DFT results

Ba2SrCo3O6 in C2, monoclinic by LDA -> density 5.996 g/cm^3, mean nearest-neighbor separation 2.017 Å, a-axis lattice constant 9.656 Å, b-axis length 5.573 Å, length of lattice vector c 6.538 Å, lattice parameter β (conventional cell) 90.78 deg
rock-salt MgS in Fm-3m, P substituting for S, 1 in 27 by PBE+D3 -> total magnetic moment per cell 1 μB, largest atomic spin magnetic moment 0.601 μB
Ba2GaTaO6 in P4/mmm, tetragonal, neutral hydrogen interstitial, 30-atom cell, μi = μi(pure element) by PBEsol -> energy of formation 0.9 eV
MnPdSi in P-62m by r2SCAN -> V/N 14 Å³/atom
Mg2CdZnO4 in Pmm2, neutral Zn vacancy, 32-atom cell by r2SCAN (remark: doubtful: the moment doesn't fit the electron count, so bands are partly filled on this k-mesh) -> total magnetic moment per cell 1.85 μB, largest atomic spin magnetic moment 0.203 μB
fluorite calcium fluoride by HSE06@PBE -> calculated VBM–CBM gap 9.8 eV [observed: band gap = 12.0 eV (298 K)]
TaW2N3 in P-6m2, (11-20) surface, 5.8 Å film by PBE -> surface energy 1.9 J/m²
ordered CdS0.5Se0.5 in R3m, rhombohedral, neutral sulfur-on-selenium antisite (site 2 of 2), 32-atom host supercell by SCAN -> calculated widest band gap in the vicinity of the Fermi level 1.016 eV, calculated highest occupied to lowest unoccupied eigenvalue gap 1.016 eV
HfMoP2 (010) surface in Imm2, orthorhombic, 6.8 Å thick film by PBE -> work function 4.6 eV
ordered Mg0.5Zn0.5Te in P3m1, trigonal by PBEsol -> V/N 31 Å³/atom
ordered Hf0.5Zr0.5SiO4 in I-4m2, tetragonal, aluminum dopant on a silicon site (site 1 of 2), 1 out of 6 by PBE (remark: doubtful: the moment doesn't fit the electron count, so bands are partly filled on this k-mesh) -> total magnetic moment per cell 0.559 μB, largest atomic spin magnetic moment 0.054 μB
TaMoS2Te2 in P-6m2, hexagonal, neutral molybdenum-on-tantalum antisite, 24-atom host supercell by PBE+D3(BJ) -> electronic density of states near the Fermi level (within about 0.4 eV) 0.467 states/eV per atom
L12 YIn3 (111) surface, 10.5 Å thick film by PBEsol -> work function 4.1 eV
CrOCl in Pmmn by r²SCAN+rVV10 -> largest atomic spin magnetic moment 2.910 μB
HfZrSiGeO8 in I-4m2 by LDA -> V/N 11 Å³/atom
PbCdTe2 in R-3m, rhombohedral by SevenNet-0 (machine-learned potential) -> frequency of the lowest Γ-point optical mode (negative values denote imaginary frequencies) 35.77 1/cm